HSE predicts that C2 N4 Pb1 Sn1 in Pmc2₁, #26 has a calculated Eg (direct) of 2.47 eV.
r²SCAN gives Mo1 N3 Rb3 in Cmcm, #63 a theoretical density of 3.93 g/cm³ and an atomisation energy per atom of 3.55 eV/atom.
evGW0 from r2SCAN gives Cs3As5O9 in P31m an evGW0 direct band gap of 5.92 eV.
r²SCAN predicts that CaGa2F6 in P21/c has a theoretical density of 2.52 g/cm³ and an atomisation energy per atom of 4.53 eV/atom.
rev-vdW-DF2 gives H4 K4 O1 in Cm, #8 a formation enthalpy of -0.65 eV/atom.
r2SCAN+rVV10 predicts that Ag1 Ga1 Se1 Te1 in Pna2₁, #33 has a formation enthalpy of -0.39 eV/atom.
r²SCAN gives Mg3Pd3Sn2Ge in Imm2 an average volume per atom of 20.0 Å3/atom.
r2SCAN+rVV10 gives Ba1 Cu1 P1 in P6₃/mmc, #194 an average volume per atom of 23.0 Å3/atom.